* W₂Mo₃S₉Se, neutral S vacancy (site 8 of 9) in a sheet, calculated in a cell of 30 atoms: r²SCAN (remark: doubtful) ionisation energy 5.69 eV
* Li₂NiO₆I (R3), Cu-for-Ni substitution, 1 out of 4: GGA-PBEsol (remark: doubtful: the cell isn't fully relaxed) density of states N(E) averaged over approximately EF ± 0.4 eV 0.296 states/eV per atom, near-EF spin polarization 57.16 %, net magnetic moment of the simulation cell (spin only) 1 μB, largest local spin magnetic moment μ_spin 0.758 μB
* Pb₆Se₅Te (Pmmm), neutral Pb vacancy (site 4 of 4), supercell size: 24 atoms, reference: pure elements: optB88-vdW (remark: doubtful: it includes the strain energy of another functional's geometry) energy of formation 2.42 eV
* CsRbCd2OSe2 (P-1): SevenNet-0 (machine-learned potential) E_form -0.99 eV atom⁻¹
* AgAlS2 (P3m1), Hf substituting for Ag, 1 in 9: HSE (remark: doubtful: it includes the strain energy of another functional's geometry) substitutional energy 1.11 eV
* PdAu₂Sn₃ (R-3c), Ni-for-Pd substitution, 1 out of 4: GGA-PBEsol density of states N(E) averaged over approximately EF ± 0.4 eV 0.387 states/eV per atom
* Ca₂VIr₃ (P6₃/mmc), Ti-for-vanadium substitution, 1 out of 6: HSE (remark: doubtful: it includes the strain energy of another functional's geometry) substitutional energy -0.85 eV
* Sr₂Mg₂Sb₃ (P-1), neutral Sb vacancy (3-fold site), calculated in a cell of 28 atoms: r²SCAN mean outward displacement of first-shell atoms from the defect site -0.084 Å, maximum host-atom displacement 0.335 Å
* TiV₅ (Cmmm), (100) face, d_slab = 4.3 Å: MEAM (force field) surface energy per unit area 2.21 J/m²
* Sr₂ScTiO₆ (Fm-3m): MACE-MPA-0 (machine-learned potential) arithmetic mean of the Voigt and Reuss shear moduli 66.84 GPa, E_Hill 174.1 GPa, elastic constant C11 275.2 GPa, elastic constant C12 82.77 GPa, elastic constant C44 52.19 GPa, maximum phonon frequency at Γ (simulation cell) 737.5 cm⁻¹
* RbGaP (C2/m), (010) face, d_slab = 4.0 Å: rMS-RPBEl calculated lowest direct band-gap energy E_dir 0.749 eV
* ordered CdS₀.₄Se₀.₆ (R3m), (11-20) face, d_slab = 8.5 Å: HSE calculated lowest direct band-gap energy E_dir 2.361 eV
* La₂AgZn₄Ge₃ (P-4m2), neutral Zn vacancy (site 1 of 3), calculated in a cell of 30 atoms: GGA-PBEsol density of states N(E) averaged over approximately EF ± 0.4 eV 0.338 states/eV per atom
* Ca₄Al₆O₁₃ (I-43m), Pb-for-Al substitution, 1 out of 12: HSE a 8.843 Å, mean distance between the dopant and its 4 nearest neighbours 2.173 Å, relative change in mean atomic volume 1.511 %
* LiMnIrO₆ (P312): HSE (remark: doubtful: the run may have ended in a false, metastable or unconverged electronic or spin state) net spin moment 0.33 μ_B/atom
* Hf₃Ni₂Ge₄ (C2/m): r²SCAN mean bond length at the Ge site for 3-fold coordination 2.426 Å